DFT results

HSE06-D3(BJ)//r2SCAN+rVV10 with a ωB97M-V cluster correction run on amorphous SiO2 slab terminated with OH at an areal density of 4.1 nm⁻², etch step (*O)2SiF2 + CHF3(g) → (*O)SiF3 + *OCHF2 (CHF3 breaking the Si-O back bond; once the site has reacted with 1 HF), site: Si, initial bonds: F 1.57 Å, F 1.58 Å, O 1.60 Å, O 1.61 Å, bond broken: 1.61 Å, cell area: 1.45 nm² (remark: r2SCAN+rVV10 missed its lab check on barriers; one patch of a glass that a learned potential made; one site of one small amorphous model; the saddle may be that of another motion; the surface is metastable, as it has a lower form) finished: E(TS) − E(adsorbed reactants) = 2.51 eV, relative TS energy (separated reactants = 0) = 2.18 eV, backward activation energy Ea,b = 2.50 eV, overall activation energy (maximum energy increase from any state to any subsequent state) = 2.51 eV
HSE06-D3(BJ)//r2SCAN+rVV10 run on 2×1-reconstructed clean Si(001), reaction SiH3CH3(g) → SiH2CH3* + H* (dissociative adsorption) at neighbouring atoms of two dimers in one row (bare Si and bare Si), A = 2.36 nm² per surface cell (remark: r2SCAN+rVV10 missed its lab check on barriers; a state with two lone dangling bonds may have a lower, spin-polarized form) finished: surface reaction barrier from the adsorbed reactant, E_act = 0.58 eV, saddle-point energy relative to the separated reactants = -0.16 eV, ΔE‡_rev = 2.06 eV, overall activation energy, largest rise from any state to a later one = 0.58 eV
RPBE//r2SCAN+rVV10 run on NH2/NH-terminated β-Si3N4(0001) (6.0 NH2/nm², 6.0 NH/nm²), etch step (*N)2(*NH)Si(CF3) + HF(g) → (*N)2SiF(CF3) + *NH2 (HF breaking the Si-N back bond (to *NH)), simulation cell of 1.50 nm² (remark: r2SCAN+rVV10 missed its lab check on barriers; a higher saddle may lie on the way) finished: E(TS) − E(adsorbed reactants) = 2.03 eV, relative TS energy (separated reactants = 0) = 1.73 eV, reverse energy barrier ΔE‡ relative to an intermediate = 0.49 eV
rev-vdW-DF2//r2SCAN+rVV10 run on clean (110) surface of molybdenum, reaction SiMe2(nBu)(NMe2) → C8H20NSi* + H* (by C-H scission; SiMe2(nBu)(NMe2) = butyl(dimethylamino)dimethylsilane), A = 1.12 nm² per cell (remark: r2SCAN+rVV10 missed its lab check on barriers; crowded by its periodic images) finished: ETS − EIS, with the adsorbed state as initial state (IS) = 0.42 eV, ETS − E(separated reactants) = -0.98 eV